With r²SCAN+rVV10, we obtain for the band of the Mo-C stretch of C bonded to Mo and O (one mode per cell) at the reacting site after the step Mo(CO)6 → Mo(CO)5* + CO on OH-covered monoclinic HfO2(-111) (2.3 terminal OH nm⁻², 2.3 bridging OH nm⁻²) (simulation cell of 1.3 nm²) (remark: the product may have lower forms) an average length of the bonds undergoing the stretching vibration of 1.973 Å, a Cartesian interatomic force constant along the bond of 12.9 eV/Å² and a relative weight of the specified vibration in the band of 50 %. Calculations on the band of the antisymmetric N-H stretch of weakly hydrogen-bonded NH2 bonded to Si (7 modes per cell) at the reacting site before the step N-H* + HfCl4 → N-HfCl3* + HCl on α-cristobalite SiO2(101) with 4.9 NH2 per nm² (1.6 nm² cell) with HSE06-D3(BJ) (remark: one of several forms of this termination) yield an average length of the bonds undergoing the stretching vibration of 1.009 Å. Calculations on the band of the Si-B stretch of B bonded to two Cl and Si (mixed with the symmetric B-Cl stretch of Cl bonded to B; one mode per cell) at the reacting site after the step Si-H* + BCl3 → Si-BCl2* + HCl on 2×1-reconstructed (100) face of silicon with one hydrogen atom chemisorbed on every dimer atom (simulation cell of 1.2 nm²) with GGA-PBEsol (remark: the product may have lower forms) yield an average length of the bonds undergoing the stretching vibration of 2.006 Å. Calculations on the band of the antisymmetric Ga-N stretch of NH bonded to three Ga (mixed with the skeletal bend at NH bonded to three Ga; 2 modes per cell) at the reacting site after the step H2O(g) → OH* + H* (at two bonded surface atoms (bare Ga and bare N)) on clean GaN(10-10) (simulation cell of 1.3 nm²) with r²SCAN+rVV10 (remark: the product may have lower forms) yield an average length of the bonds undergoing the stretching vibration of 1.945 Å and a Cartesian interatomic force constant along the bond of 8.9 eV/Å². Calculations on the band of the As-H stretch of AsH2 bonded to Ge (2 modes per cell) at the reacting site after the step AsH3(g) → AsH2* + H* (at two bonded surface atoms (bare Ge and bare Ge)) on otherwise hydrogen-covered germanium (110) face (simulation cell of 1.4 nm²) with rev-vdW-DF2 (remark: the product may have lower forms) yield an average length of the bonds undergoing the stretching vibration of 1.534 Å. With HSE06-D3(BJ), we obtain for the band of the antisymmetric N-H stretch of weakly hydrogen-bonded NH2 bonded to Al (6 modes per cell) at the reacting site before the step N-H* + HfCl4 → N-HfCl3* + HCl on AlN(10-10) slab with a single H adsorbed on every top-layer N and a single NH2 on every top-layer Al (simulation cell of 0.9 nm²) an average length of the bonds undergoing the stretching vibration of 1.011 Å. With r²SCAN+rVV10, we obtain for the band of the Al-F stretch of F bonded to two Al (mixed with the skeletal bend at Al bonded to three F and three O; motion of the slab's own bonds; 20 modes per cell) on fluorinated α-Al2O3(0001), with 15.3 bridging F per nm² (simulation cell of 1.4 nm²) an average length of the bonds undergoing the stretching vibration of 1.758 Å, a Cartesian interatomic force constant along the bond of 12.7 eV/Å² and a relative weight of the specified vibration in the band of 52 %. With rev-vdW-DF2, we obtain for the band of the N-H stretch of weakly hydrogen-bonded NH bonded to two Si (2 modes per cell) at the reacting site before the step Mo(CO)6 → Mo(CO)5* + CO on β-Si3N4(0001) with 6.0 NH2 and 6.0 NH per nm² (1.5 nm² cell) an average length of the bonds undergoing the stretching vibration of 1.032 Å.